| Formula | Space group | Functional | Volume per atom [Å3/atom] |
|---|---|---|---|
| triclinic Cu<sub>3</sub>Mg<sub>2</sub>O<sub>6</sub> | P1 | r2SCAN | 10.8 |